First-principles data

Crystal & Space group & System & Theory & Remark & Result \\
\hline
ordered WS₁.₅Te₀.₅ & P3m1, No. 156 & - & PBE+D3(BJ) & - & density 8.684 g/cm³; mean distance to the nearest neighbour 2.465 Å; lattice constant a 3.231 Å; lattice constant c 12.51 Å; mean distance from the W site to its 6 nearest neighbours 2.490 Å \\
Sb4SeTe5 & P1 & - & SevenNet-0+D3(BJ) (machine-learned potential) & - & volume 30.5 Å³/atom \\
Se5S & C2 & - & MACE-MPA-0+D3(BJ) (machine-learned potential) & doubtful: it relaxed to a cell whose proportions differ from the given one's by over 8% & formation energy 0.00 eV/atom \\
CoAg₂Al₃ & P3m1, No. 156 & [11̄00] axis strained uniaxially by -1% & MACE-MPA-0 (machine-learned potential) & - & volume 15.2 Å³/atom \\